compound & symmetry & case & theory & result \\
\hline
NiAlS2 & I2_12_12_1, orthorhombic & evaluated at temperature T = 600 K & r²SCAN & cubic forces at classical thermal displacements percent of harmonic 28; four phonon percent of heat carrying phonons scattering 18; tunnelling percent of conductivity 11 \\
YInTeO6 & P-31c & electrons & r²SCAN + spin-orbit coupling & Seebeck coefficient at 300 K (doping 1e+18 per cm³) -382 μV/K; Seebeck coefficient at 300 K (doping 1e+19 per cm³) -193 μV/K; Seebeck coefficient at 300 K (doping 1e+20 per cm³) -57 μV/K \\
Ba3Sr3As4P2 & P-62m, hexagonal & - & r²SCAN+rVV10 and r²SCAN & strongest infrared line 195 cm-1; strongest infrared line's intensity 840 km/mol; total infrared intensity 2479 km/mol; highest polar longitudinal frequency 224 cm-1 \\
FeB-type LaCu & - & - & r²SCAN & percent change of axes for 1 percent of volume (a) 0.32; percent change of axes for 1 percent of volume (b) 0.38; percent change of axes for 1 percent of volume (c) 0.31 \\